DFT results

- WRh6Sn (P4/mmm): r²SCAN+SOC average DOS within approximately ±0.4 eV of the Fermi level 0.641 states/eV per atom
- 2H delafossite AlAgO2, Mo atom occupying an Ag lattice site (MoAg), substitution level 1/8: vdW-DF2 (remark: doubtful: the moment doesn't fit the electron count, so bands are partly filled on this k-mesh) net magnetic moment of the simulation cell (spin only) 4.518 μB, maximum atom-resolved spin moment 3.236 μB